Simulation summary

Mg₂AgSn₂ [I4₁/amd, #141] was studied in revTPSS, where its D(E) averaged from about 0.2 eV below to about 0.2 eV above E_F equals 0.415 states/eV per atom.

Within DFT-LDA, GeSiO₄ [P2₁, #4] ((001) biaxial strain, ε = +3%) is found to have a maximum first-shell O–neighbour separation r_max of 1.744 Å and a strain perpendicular to the (001) plane of -0.056 %.

TiPtNi₂Si₈ [Cmmm, #65] was studied in PET-OMat-S (machine-learned potential), where its bulk modulus K equals 131 GPa.

Within DFT (PBE), HfZr₂Ti₃N₆ [P3m1, #156] ((11-20) biaxial strain, ε_∥ = +1%, ε_⊥ = 0) is found to have a calculated bandgap energy of 0.00 eV.